Calculated properties

With PET-OMAD-S (machine-learned potential), we obtain for ZnLiGe (No. 194) an elastic constant C44 of 11.12 GPa, a Poisson's ratio (Hill average) of 0.338, a longitudinal speed of sound in a polycrystal of 4.094 km/s, a transverse speed of sound in a polycrystal of 2.026 km/s and an elastic Debye temperature of 271.5 K. Calculations on ordered MoS$_{0.5}$Se$_{1.5}$ (No. 156) (ε$_{biax}$ = -3% in the (0001) plane) with r2SCAN+D3(BJ) yield a lattice constant a of 3.170 Å, a lattice constant c of 13.00 Å, a density of 6.766 g/cm³, a mean distance to the nearest neighbour of 2.466 Å, a shortest distance from Mo to its first shell of neighbours of 2.392 Å and a longest distance from Mo to its first shell of neighbours of 2.509 Å. Calculations on Zn2GaAl (C2/m) (+2.4% biaxial strain in the (001) plane) with DFT-HSE06 yield a volume of 16.6 Å³/atom. Calculations on CdGe$_{2}$Br$_{6}$ (No. 12) with DFT-HSE06 yield an onset of strong absorption (10 per μm) of 3.991 eV, a reflectance at 589 nm of 16.98 %, a refractive index at 589 nm of 2.402, an extinction coefficient at 589 nm of 0.000, a refractive index at 193 nm of 2.042 and an extinction coefficient at 193 nm of 2.197. With DFT-PBEsol, we obtain for ZnCd$_{2}$SSe$_{2}$ (No. 36) a hole mass (harmonic mean over directions) of 0.234 m_e. Calculations on Al (No. 166) (5 GPa) with SevenNet-0 (machine-learned potential) yield an enthalpy relative to the bcc structure of -52.16 meV/atom. With MN12-SX, we obtain for MgGeAs$_{2}$ (No. 115) a density of states within about 0.2 eV of the Fermi level of 0.041 states/eV per atom. With PET-MAD-S 1.6 (machine-learned potential), we obtain for Al$_{3}$Ag$_{3}$Zr$_{2}$Sc (No. 38) a volume of 18.7 Å³/atom. With MACE-MPA-0+D3(BJ) (machine-learned potential), we obtain for HgAu$_{2}$GeS$_{4}$ (No. 31) a shear modulus (Hill average) of 6.73 GPa, a Young's modulus (Hill average) of 19.14 GPa, a Poisson's ratio (Hill average) of 0.421, a longitudinal speed of sound in a polycrystal of 2.587 km/s, a transverse speed of sound in a polycrystal of 0.955 km/s and an elastic Debye temperature of 114.6 K. With r2SCAN+D3(BJ), we obtain for SiS$_{2}$ (No. 205) an energy relative to the C2/m structure of 292.8 meV/atom. Calculations on AgUCsSe$_{3}$ (No. 63) with DFT-PBEsol yield a net magnetic moment of 0.33 μB/atom. With HISS, we obtain for SnTa$_{8}$ (No. 139) a calculated band gap of 0.00 eV. With SCAN, we obtain for ScGeSbSe4 (R3m) (+0.8% biaxial strain in the (0001) plane) a calculated band gap of 0.30 eV. Calculations on ZrW$_{3}$S$_{8}$ (No. 187) with DFT (LDA) yield a density of states within about 0.4 eV of the Fermi level of 0.143 states/eV per atom, a shear modulus (Hill average) of 38.35 GPa, a Young's modulus (Hill average) of 96.51 GPa, an elastic constant C11 of 210.3 GPa, an elastic constant C12 of 73.12 GPa and an elastic constant C13 of 14.13 GPa. Calculations on Co$_{4}$WNb$_{5}$ (No. 123) (+1.5% axial strain along [001] at fixed cross-section) with DFT-r2SCAN yield a mean distance to the nearest neighbour of 2.673 Å, a shortest distance from W to its first shell of neighbours of 2.766 Å and a longest distance from W to its first shell of neighbours of 3.202 Å. Calculations on C$_{5}$H$_{12}$O$_{4}$ (No. 82) (4 GPa) with HSE06+D3 yield a mean electron effective mass of 0.77 m_e. With DFT-r2SCAN, we obtain for NiHf$_{4}$P (No. 124) a formation energy of -0.68 eV/atom. With MACE-MPA-0 (machine-learned potential), we obtain for Cd$_{5}$FeY (No. 123) (ε$_{biax}$ = -1.6% in the (110) plane) (remark: not the ground state) an energy relative to the unstrained cell of 2.956 meV/atom and a mean in-plane stress, positive in tension of -1.289 GPa. Calculations on ordered KAl$_{0.5}$Ga$_{0.5}$S$_{2}$ (No. 5) with DFT (LDA) yield a calculated smallest direct gap of 3.165 eV. Calculations on KLaTi2O6 (Amm2) (started as Amm2) with DFT-PBEsol yield a calculated smallest direct gap of 2.026 eV. With DFT-r2SCAN, we obtain for SnHgAs$_{2}$ (No. 31) (remark: doubtful: it includes the strain energy of another functional's geometry) an energy relative to the I-42d order of 39.32 meV/atom. Calculations on Mo5Ge3 (I4/mcm) (+1.5% uniaxial strain along [001]) with DFT-HSE06 yield a density of states within about 0.4 eV of the Fermi level of 0.513 states/eV per atom. Calculations on YbCl$_{2}$ (No. 164) with TM (remark: 4f levels left out) yield a hole mass (harmonic mean over directions) of 1.540 m_e. With DFT-r2SCAN, we obtain for Zn$_{3}$Ni$_{2}$Nb (No. 123) a lattice constant a of 2.822 Å, a lattice constant c of 9.792 Å, a density of 8.654 g/cm³ and a mean distance to the nearest neighbour of 2.528 Å.